Calculated properties

GFN1-xTB (tight binding) run on Ga2AlAs3 (space group I-4m2) finished: elastic stiffness c44 = 37.10 GPa